{"compound": "Co2Ag2Al3", "space_group": "Cm", "system": "+1% uniaxial strain along [001]", "method": "DFT (PBE)", "average volume per atom [Å3/atom]": 14.8}
{"compound": "trigonal LuScCe2O6", "space_group": "P3m1, no. 156", "method": "DFT (PBE)", "largest on-site spin moment [Bohr magnetons]": 0.921}